First-principles data

We ran MS0 on monoclinic Sc5SbP3Se (Cm) (remark: doubtful: it includes the strain energy of another functional's geometry) and found that its Sc5Sb4Se–Sc5P4Se mixing energy (I4/m endmembers as reference) is 41.44 meV per atom.